First-principles data

Compound & Symmetry & Method & Volume [Å3/atom] \\
\hline
Cu2NbO3 & Pc & DFT-r2SCAN & 12 \\
SiTeSe & R-3m & r2SCAN+rVV10 & 25 \\
Nb2Ta9MnS6 & Pma2 & r2SCAN+rVV10 & 17 \\
FeYAsO6 & P-1 & r2SCAN+U+rVV10 & 12 \\
Bi2SnAgRb & I4/mmm & DFT-r2SCAN & 34 \\
Sc2MnBaS5 & Cmc21 & DFT-r2SCAN & 22 \\
Bi3RhMn & Cmmm & r2SCAN+rVV10 & 25 \\
Ba2Zr3S8 & C2/m & r2SCAN+rVV10 & 27 \\
IrTi2O6 & P21/c & r2SCAN+U & 10 \\
Al3Fe2Si & Fd-3m & DFT-r2SCAN & 13 \\
ZrScYO5 & P-1 & DFT-r2SCAN & 13 \\
IrP2O5 & P1 & r2SCAN+rVV10 & 12 \\